Computed values

With r2SCAN+rVV10, we obtain for Cr (110) in contact with monazite-structured LaPO4 (001) (remark: this method failed a lab check: a work of adhesion's change between two substrates) a work of separation of 1.25 J/m², a work of adhesion (at most twice the metal's surface energy) of 1.25 J/m² and a contact angle of 127 degrees. Calculations on Fm-3m LiF (100) grown on Fm-3m KBr (100) with r2SCAN+rVV10 yield a work of separation of 0.219 J/m², a shortest distance across of 2.76 Å and an interface dipole of 0.0354 eV.